the zirconium sulfide Zr₃S₂ (space group P6₃/mmc) was studied in r2SCAN, where its shear modulus equals 65 GPa and its Young's modulus equals 169 GPa.

GaAlN2 (space group P3m1) was studied in r2SCAN, where its shear modulus equals 122 GPa and its Young's modulus equals 306 GPa.

the sodium magnesium aluminum arsenide NaMgAlAs₂ (space group P2/m) was studied in r2SCAN, where its shear modulus equals 27 GPa and its Young's modulus equals 67 GPa.

Within r²SCAN+rVV10, ordered Mg₀.₅Zn₀.₅Te (space group R3m) is found to have a shear modulus of 17 GPa and a Young's modulus of 46 GPa.

tetragonal BiOI (space group P4/nmm) was studied in r²SCAN+rVV10, where its shear modulus equals 22 GPa and its Young's modulus equals 56 GPa.

Within r2SCAN, the scandium bismuth nitride Sc₃BiN (space group Pm-3m) is found to have a shear modulus of 53 GPa and a Young's modulus of 137 GPa.

Within r2SCAN, Cu9Zn2Si2 (space group I-43m) is found to have a shear modulus of 65 GPa and a Young's modulus of 170 GPa.

the erbium tungsten boride ErWB₄ (space group P6/mmm) was studied in r2SCAN, where its shear modulus equals 216 GPa and its Young's modulus equals 503 GPa.

Ti2Ni-type Hf₂Ni was studied in r2SCAN, where its shear modulus equals 57 GPa and its Young's modulus equals 148 GPa.

the magnesium tungsten molybdenum nitride Mg₃W₂Mo₃N₁₀ (space group P6₃/mmc) was studied in r2SCAN, where its shear modulus equals 212 GPa and its Young's modulus equals 512 GPa.

Ti2Ta2PtC3 (space group P63/mmc) was studied in r2SCAN, where its shear modulus equals 134 GPa and its Young's modulus equals 344 GPa.

the Sc-Os-In compound Sc₃Os₄In (space group Im-3m) was studied in r2SCAN, where its shear modulus equals 78 GPa and its Young's modulus equals 205 GPa.

SrNb2Si4O14 (space group Pc) was studied in r2SCAN, where its shear modulus equals 52 GPa and its Young's modulus equals 131 GPa.

the Ti-W-Os compound Ti₂WOs (space group Fm-3m) was studied in r2SCAN, where its shear modulus equals 71 GPa and its Young's modulus equals 193 GPa.

Within r²SCAN+rVV10, AlH₂SI₃ (space group P2₁) is found to have a shear modulus of 5 GPa and a Young's modulus of 12 GPa.

the potassium chloride KCl (space group P6₃/mmc) was studied in r2SCAN, where its shear modulus equals 10 GPa and its Young's modulus equals 25 GPa. Measurements on KCl (Fm-3m) find a Young's modulus of 24.1 GPa. Measurements on KCl (sylvite, Fm-3m) find a shear modulus of 9.4 GPa (isotropic polycrystal average).

Within r2SCAN, ScZrN (space group P-6m2) is found to have a shear modulus of 68 GPa and a Young's modulus of 172 GPa.

shandite-type Co₃InSnS₂ was studied in r2SCAN, where its shear modulus equals 72 GPa and its Young's modulus equals 179 GPa.

the potassium magnesium bromide KMgBr₃ (space group Cmcm) was studied in r²SCAN+rVV10, where its shear modulus equals 16 GPa and its Young's modulus equals 40 GPa.

the Rb-K-Ag-Au compound Rb₂KAg₉Au₆ (space group P6/mmm) was studied in r2SCAN, where its shear modulus equals 26 GPa and its Young's modulus equals 70 GPa.

Sr5Ti8Sn3O24 (space group Pmm2) was studied in r2SCAN, where its shear modulus equals 40 GPa and its Young's modulus equals 101 GPa.

Within r2SCAN, the nickel zirconium oxide Ni₆ZrO₈ (space group Fm-3m) is found to have a shear modulus of 59 GPa and a Young's modulus of 160 GPa.

monazite-type CaSO₄ was studied in r²SCAN+rVV10, where its shear modulus equals 32 GPa and its Young's modulus equals 85 GPa. Experiment gives CaSO4 (anhydrite, Cmcm) a shear modulus of 29.1 GPa and a Young's modulus of 79 GPa.

the samarium rhodium sulfide SmRhS₃ (space group Pnma) was studied in r2SCAN, where its shear modulus equals 49 GPa and its Young's modulus equals 126 GPa.

ZnGa₁₀Al₂As₂Se₁₃ (space group Cm) was studied in r²SCAN+rVV10, where its shear modulus equals 24 GPa and its Young's modulus equals 60 GPa.

Within r²SCAN+rVV10, the mercury cadmium beryllium telluride HgCd₂BeTe₄ (space group P-4m2) is found to have a shear modulus of 17 GPa and a Young's modulus of 45 GPa.

the manganese palladium platinum oxide MnPdPt₂O₆ (space group P2/m) was studied in r²SCAN+U, where its shear modulus equals 68 GPa and its Young's modulus equals 180 GPa.

the Ag-Au-In compound Ag₃Au₂In (space group C2/m) was studied in r2SCAN, where its shear modulus equals 23 GPa and its Young's modulus equals 64 GPa.

LiGe (space group I41/amd) was studied in r2SCAN, where its shear modulus equals 32 GPa and its Young's modulus equals 80 GPa.

the sodium neodymium chloride Na₃NdCl₆ (space group R3) was studied in r²SCAN+rVV10, where its shear modulus equals 9 GPa and its Young's modulus equals 24 GPa.

Within r2SCAN, the tantalum zinc carbide Ta₂ZnC (space group P6₃/mmc) is found to have a shear modulus of 110 GPa and a Young's modulus of 277 GPa.

Within r²SCAN+rVV10, the lead cadmium telluride Pb₃CdTe₄ (space group Pm-3m) is found to have a shear modulus of 26 GPa and a Young's modulus of 65 GPa.